Computed values

[r2SCAN meta-GGA] BaPd2Si in Pnma, (101) surface: surface formation energy = 0.6 J m-2
[DFT (PBE)] L10 TaIr, (112) surface: surface formation energy = 2.6 J m-2
[r2SCAN meta-GGA] Co2Si-type dinickel germanide, (101) surface, non-spin-polarized: surface formation energy = 1.5 J m-2
[DFT (PBE)] BaPt2 in P6/mmm, (10-11) surface: surface formation energy = 0.9 J m-2